Task: estimate the DFT (r2SCAN) result for the (10-10) surface of AuSbYb (#186) (film thickness 8.1 Å).
Answer: surface energy σ 0.9 J/m²

Task: estimate the DFT (r2SCAN) result for AgCa2Ga5 (#11).
Answer: density of states within about 0.4 eV of the Fermi energy 0.290 states/eV per atom

Q: What does r2SCAN+rVV10 give for the (110) surface of Al3NbNi2 (#123) (film thickness 8.1 Å)?
A: The calculated bandgap is 0.0 eV.

Task: estimate the DFT (r2SCAN) result for the (010) surface of Ba3MgGe2 (Ibam) (23.0 Å film).
Answer: surface energy σ 0.4 J/m²

Q: What does DFT-PBEsol give for As substituting for Si (6-fold site) in Cu4Si4Yb3 (#12) (1 out of 12) (remark: doubtful: two programs disagree under PBEsol)?
A: The density of states within about 0.4 eV of the Fermi energy is 3.387 states/eV per atom.

Q: What does HSE12 give for Ga3Pt2Sc3 (#189)?
A: The calculated bandgap is 0.0 eV.

Q: What does DFT (r2SCAN) give for Zr substituting for Y (14-fold site) in Y6PdIn2 (P-62m) (1 in 18)?
A: The unit-cell parameter a is 8.729 Å, the cell parameter along the c axis is 3.815 Å, the ⟨d⟩ from the doped site to its 2 NNs is 2.717 Å and the change in cell volume per atom is -1.272 %.

Task: estimate the hybrid DFT (HSE06) result for Al3GaHg2Se4 (#8) (remark: doubtful: it includes the strain energy of another functional's geometry).
Answer: mixing energy relative to HgGa2Se2 and HgAl2Se2 in the C2/m structure -4.185 meV/atom

Q: What does hybrid DFT (HSE06) give for the (110) surface of AgMgPtZr (#216) (film thickness 4.6 Å)?
A: The vacuum work function is 4.1 eV.

Task: estimate the DFT (LDA) result for a neutral Ir-on-Cr antisite defect in B5Cr2Ir3 (#44) (calculated in a cell of 50 atoms).
Answer: density of states within about 0.4 eV of the Fermi energy 0.498 states/eV per atom

Task: estimate the DFT (r2SCAN) result for the (010) surface of Ag2Cr2S6Si (#12) (film thickness 10.2 Å) (remark: not the ground state).
Answer: surface energy σ 0.7 J/m²

Q: What does DFT-PBEsol give for the neutral Pt vacancy (3-fold site) in Ca3Pt4Si2 (#12) (calculated in a cell of 27 atoms)?
A: The density of states within about 0.4 eV of the Fermi energy is 0.488 states/eV per atom.

Task: estimate the optB86b-vdW result for Cd substituting for B in B2Ba2MgO6 (#166) (1 out of 8).
Answer: net magnetic moment of the simulation cell (spin only) 1 μB and largest single-site spin moment (m_max) 0.169 μB

Q: What does DFT (r2SCAN) give for Sb substituting for Pb (site 2 of 7) in Pb7Se3SnTe5 (#1) (1 out of 14)?
A: The unit-cell parameter a is 4.527 Å, the lattice parameter b is 7.846 Å, the cell parameter along the c axis is 15.48 Å, the ⟨d⟩ from the doped site to its 6 NNs is 3.105 Å and the change in cell volume per atom is -0.010 %.

Task: estimate the PET-OMAD-S (machine-learned potential) result for the neutral Rh vacancy in PtRhSr6 (#163) (32-atom supercell, referenced to the pure elements).
Answer: ΔE_f 0.4 eV

Task: estimate the hybrid DFT (HSE06) result for a (001) slab of Bi2Pd5Sr (ca. 12 Å thick, in the ordered crystal's own setting, outermost Bi sites occupied by Sb).
Answer: calculated bandgap 0.0 eV

Task: estimate the PET-OMat-S (machine-learned potential) result for Co3RhRu (#8).
Answer: Hill shear modulus 110.0 GPa, isotropic Young's modulus in the Voigt–Reuss–Hill (VRH) scheme 247.0 GPa, Poisson's ratio (Voigt–Reuss–Hill average) 0.123, longitudinal sound speed in the polycrystalline material 4.921 km/s, shear sound speed (polycrystalline) 3.226 km/s and θ_D from the mean sound velocity 460.0 K

Task: estimate the revTPSS result for the neutral Ag vacancy in AgCaH6Rh (#216) (72-atom supercell, referenced to the pure elements) (remark: doubtful: it includes the strain energy of another functional's geometry).
Answer: ΔE_f 1.8 eV

Q: What does AM05 give for the neutral He interstitial in AlCr4W (#216) (24-atom supercell, referenced to the pure elements) (remark: doubtful: it includes the strain energy of another functional's geometry)?
A: The ΔE_f is 4.8 eV.

Task: estimate the DFT (r2SCAN) result for CoGaSn (#216).
Answer: unit-cell parameter a 5.877 Å

Q: What does PET-OMAD-S (machine-learned potential) give for neutral interstitial Sn in Ge5Se3SnTe3 (#8) (36-atom supercell, referenced to the pure elements) (remark: doubtful: a label or description may not fit the structure that was computed)?
A: The ΔE_f is 1.5 eV.

Task: estimate the DFT (LDA) result for Br substituting for Te (site 1 of 6) in a sheet of Sc2BiSbTe6 (1 in 12) (remark: doubtful).
Answer: net magnetic moment of the simulation cell (spin only) 0.297 μB and largest single-site spin moment (m_max) 0.049 μB

Task: estimate the DFT (r2SCAN) result for Li substituting for Pd (4-fold site) in Ga2Pd7Sc (#139) (14.3% Li substitution).
Answer: density of states within about 0.4 eV of the Fermi energy 0.315 states/eV per atom

Q: What does DFT-PBEsol give for the (100) surface of AlPt2Sc3 (#71) (film thickness 7.1 Å)?
A: The density of states within about 0.2 eV of the Fermi energy is 0.717 states/eV per atom.

Q: What does DFT-PBEsol give for the (010) surface of CdGePAs (Cc) (4.1 Å film)?
A: The electron affinity is 4.4 eV.

Task: estimate the HISS result for the (11-20) surface of NaGeP (P63mc) (10.9 Å film).
Answer: electron affinity 3.0 eV

Task: estimate the N12 result for Al substituting for Zn (site 2 of 4) in Hg2Zn4S3Se3 (P1) (1 in 8) (remark: doubtful: it includes the strain energy of another functional's geometry).
Answer: substitution energy 0.7 eV

Task: estimate the PET-OMAD-S (machine-learned potential) result for the (010) surface of AsIn5PSb3 (#44) (film thickness 8.9 Å).
Answer: surface energy σ 0.4 J/m²

Q: What does r2SCAN+SOC give for the (001) surface of B3Nb2 (#63) (film thickness 7.8 Å)?
A: The density of states within about 0.2 eV of the Fermi energy is 0.263 states/eV per atom.

Q: What does EV93 give for the (010) surface of SnO (P212121) (5.4 Å film)?
A: The calculated bandgap is 2.2 eV.
Experimentally, bulk SnO (P4/nmm) has a band gap of 0.7 eV.

Q: What does SevenNet-0 (machine-learned potential) give for GdLuTi4Ir4 (Cmmm) (remark: doubtful: it relaxed to a cell whose proportions differ from the given one's by over 8%)?
A: The shear sound speed (polycrystalline) is 1.698 km/s and the θ_D from the mean sound velocity is 214.4 K.

Q: What does DFT (r2SCAN) give for CuOSeY (#129)?
A: The conduction-band effective mass is 0.28 m_e.